amorphous In-Ga-Zn-O (In:Ga:Zn = 2:1:1), O atom (bonded to 2 In and 1 Zn; to 2 In, 1 Ga and 1 Zn without the defect; 2.85 Å from the defect) at an O vacancy (charge +2; the missing O was bonded to 4 In; nearest metals In at 2.1 Å, In at 2.5 Å, In at 2.6 Å, In at 2.7 Å and Zn at 3.6 Å) by HSE06 on r2SCAN geometries (remark: such values missed their lab check; a learned potential made the glass) → C_Q(¹⁷O) 3.33 MHz
wet-etch reaction in which aqueous HF$_2$⁻ breaks the Ge-Ge bond of germanium modeled as a GeF$_3$-GeH$_3$ cluster, 3 additional explicit water molecules, 1 M etchant, associative mechanism by r2SCAN-D4/SMD//B3LYP-D4 (remark: this method missed its lab check; no saddle was found, so a constrained structure stands in for it) → ΔG of TS1 for Ge-F bond formation at 25 °C with respect to the separate reactants 30.2 kJ mol⁻¹
otherwise H-covered Si(110), band of the rock of SiH3 bonded to Ge (2 modes per cell) at the reacting site after the step SiH4(g) → SiH3* + H* (at two bonded surface atoms (bare Ge and bare Ge)), 1.3 nm² cell by rev-vdW-DF2 (remark: not checked against measurements; the product may have lower forms) → IR intensity per cell with the field normal to the surface 1.0 km/mol
gaseous RuCl2Br⁺, triplet, cation of: bromodichlororuthenium by ωB97M-V//ωB97X-D3(BJ) (remark: a ground state's spin is unsure) → quintet-state electronic energy with respect to the triplet state 0.09 eV
Cu (space group Fm-3m), H-O pair (interstitial H and interstitial O), 108-site supercell, 2.64 Å apart, sharing 2 host neighbours, H beside 6 Cu, O beside 6 Cu by PBEsol on rescaled r2SCAN geometries (remark: not checked against measurements) → pair binding energy (positive when binding is favorable) 0.027 eV
a-HfO$_2$ slab with 6.7 surface OH per nm², reaction EtSH → SEt* + H* (by S-H scission; EtSH = ethanethiol), at a gas pressure of 10 Pa, in a 1.19 nm² simulation cell by transition-state theory on rev-vdW-DF2//r2SCAN+rVV10 (remark: this method missed its lab check on sticking probabilities; one patch of a glass that a learned potential made; other bonds change too; the product can fall back, so it assumes a further step that takes 1 s; with estimated vibrations) → log10 of the net rate per site in s⁻¹ at 150 °C, for this reaction in the absence of competing ones -5.7, log10 of the net rate per site in s⁻¹ at 250 °C, for this reaction in the absence of competing ones -7.2, log10 of the net rate per site in s⁻¹ at 350 °C, for this reaction in the absence of competing ones -8.2, log10 of the net rate per site in s⁻¹ at 450 °C, for this reaction in the absence of competing ones -8.9
Lu$_2$Ni$_2$In (space group P4/mbm), after r2SCAN structural relaxation by HSE06 hybrid DFT → (ρ₀λ)_a, constant mean free path 25.3 ×10⁻¹⁶ Ω m², ρλ along the c axis at constant λ 13.9 ×10⁻¹⁶ Ω m², resistivity-mean free path product ρλ in the constant-λ approximation (from the orientationally averaged conductivity) 19.9 ×10⁻¹⁶ Ω m²
wurtzite AlN, diffusion of interstitial Mn, path: the lowest for long-range travel within one plane, charge +2 by r2SCAN meta-GGA (remark: not checked against measurements) → diffusion barrier 1.26 eV, migration volume ΔV$_m$ = ∂E$_m$/∂P 2.3 Å³
the gas-phase dissociation TiCl4(AsH3) → TiCl4 + AsH3 by r2SCAN-D4//ωB97X-D3(BJ) (remark: not checked against measurements) → BDE at 0 K 0.02 eV
a-InGaZnO$_4$ at a low density of 4.75 g/cm³, O atom (bonded to 1 In and 2 Zn; 2.84 Å from the defect) at an O vacancy holding one H (charge -1; as H on metal; the missing O was bonded to 1 Ga and 2 Zn; nearest metals Ga at 1.8 Å, Zn at 2.3 Å, Zn at 2.7 Å, In at 3.1 Å and Ga at 3.8 Å) by LAK on r2SCAN geometries (remark: such values missed their lab check; a learned potential made the glass; metals trap two of the electrons, and in HSE06 such forms are almost never as stable as charge +1) → C_Q(¹⁷O) 5.13 MHz
a shorted capacitor of polar (Pca21) Hf0.5Zr0.5O2 (111) between Al(111) electrodes, 6 cation planes thick, ordered alloy, fcc Al strained to fit the film, abrupt single-domain model, polarization counted from cubic fluorite, at the interface that the polarization points toward by r2SCAN+rVV10 (remark: not checked against measurements) → interface distance d from the film's terminal cations to the electrode's first atomic layer 2.84 Å, Δz$_{buckling}$ (first electrode layer) 0.58 Å, areal Bader charge density of the nearer half of the electrode 1.57 e/nm², average Bader charge per O atom in the film's outermost O layer -1.46 e, maximum height of the film's O atoms above its outermost cation plane 0.88 Å
an O vacancy near the interface of amorphous ZrO2 on amorphous SiO2, 5.6 Å into the amorphous ZrO2 from interface 1, at a site bonded to 3 Zr by HSE06 hybrid DFT (remark: one site in one model; a lower structure may be missing; this method missed its lab check) → spacing of the (q/q−1) and (q+1/q) charge transition levels, U_eff = ε(q/q−1) − ε(q+1/q), at q = +1 0.43 eV
SiCl4 adsorbed on α-quartz SiO2(10-10) with 7.6 vicinal silanols per nm², coverage 0.76 per nm², intact by CCSD(T)-corrected RPA+rSE//r2SCAN+rVV10 (remark: not checked against measurements) → ΔE$_{ads}$ (negative means binding) -0.33 eV
ligand-exchange pathway from HfI$_4$ + SiH$_2$Cl$_2$ to HfClI$_3$ + SiH$_2$ClI in the gas phase by transition-state theory with Eckart tunneling on ωB97M-V//ωB97X-D3(BJ) (remark: not checked against measurements) → log10 per-collision reaction probability (HPL, 100 °C) -16.5, log10 per-collision reaction probability (HPL, 200 °C) -14.1, log10 per-collision reaction probability (HPL, 300 °C) -12.5, log10 per-collision reaction probability (HPL, 400 °C) -11.4
the gas-phase reaction TiBr4 → TiBr3 + Br by r2SCAN-D4//PBE0-D3(BJ) (remark: not checked against measurements) → reaction enthalpy at 298 K 338.3 kJ mol⁻¹
aqueous cleavage of the Ge-O bond of Ge(OH)3-OSiH3 (a cluster model of SiGe's oxide) by H2O2 (keeping its O-O bond), 3 additional explicit waters, etchant concentration 1 mol/L, associative mechanism, alternative to the lowest-energy path located by r2SCAN-D4/SMD//B3LYP-D4 (remark: this method missed its lab check) → effective activation Gibbs energy at 25 °C (maximum rise above the lowest preceding minimum, reactants included) 53.9 kJ mol⁻¹